{"compound": "CdScCsBr6", "space_group": "P312", "method": "PBEsol", "calculated energy gap [eV]": 2.9}